Computed values

TiTa2Si2B4 in Immm by r2SCAN => K_0 252 GPa
ScSnS2Br in Pnma by the study of doping limits (r²SCAN+rVV10, against HSE06's band edges) => n-type Fermi-level limit below E_C 0.61 eV